crystal & symmetry & method & result \\
\hline
Sr6Ta2O11 & P1 & r²SCAN & C44 52.3 GPa; C55 47.4 GPa; C66 45.6 GPa; C14 -2.1 GPa; C15 1.3 GPa; C16 4.6 GPa \\
PbSe2 & I4/mcm & r2SCAN+rVV10 & C11 77.0 GPa; C12 59.1 GPa; C13 36.2 GPa; C33 74.8 GPa; C44 26.8 GPa; C66 39.9 GPa \\